Calculated properties

1. baddeleyite-type HfO2, calcium atom occupying a hafnium lattice site (Ca_Hf), N↑ − N↓ equivalent to 1 μB at q = -1 and 0 μB at q = -2: hybrid DFT (HSE06) (remark: one charge is never the lowest (negative U); the host also self-traps holes; from an extrapolated curve; such barriers missed their lab check, and real ones can be far lower) height of the crossing point above the initial-state minimum in the configuration coordinate diagram, hole capture at q = -2 0.00 eV, non-radiative hole-capture barrier by Marcus theory, starting from charge state -2 0.01 eV
2. β-Si3N4 (P63/m), As on N's site, on the N site with 3 Si neighbours at a mean 1.74 Å, net spin 1 μB at charge -1 and 0 μB at charge -2, in a metastable form at charge -1: hybrid DFT (HSE06) (remark: one charge is never the lowest (negative U); such barriers missed their lab check, and real ones can be far lower) classical e⁻ capture barrier (CCD curve crossing, q_initial = -1) 0.34 eV, Marcus barrier for electron capture in charge state -1 0.47 eV, non-radiative hole-capture barrier by Marcus theory, starting from charge state -2 1.90 eV
3. alpha-quartz SiO2, gold atom occupying a silicon lattice site (Au_Si), spin magnetic moments of 1 and 0 μB in charge states -2 and -3, respectively, metastable in charge state -2: DFT (r2SCAN) (remark: an unsure charge correction; such barriers missed their lab check, and real ones can be far lower) classical e⁻ capture barrier (CCD curve crossing, q_initial = -2) 0.03 eV, Marcus barrier for electron capture in charge state -2 0.02 eV
4. c-Si, substitutional cobalt atom (Co_Si), N↑ − N↓ equivalent to 2 μB at q = -1 and 3 μB at q = -2: DFT (r2SCAN) (remark: one charge would lose its carrier to a band; such barriers missed their lab check, and real ones can be far lower) classical e⁻ capture barrier (CCD curve crossing, q_initial = -1) 0.09 eV, Marcus barrier for electron capture in charge state -1 0.09 eV, non-radiative hole-capture barrier by Marcus theory, starting from charge state -2 1.42 eV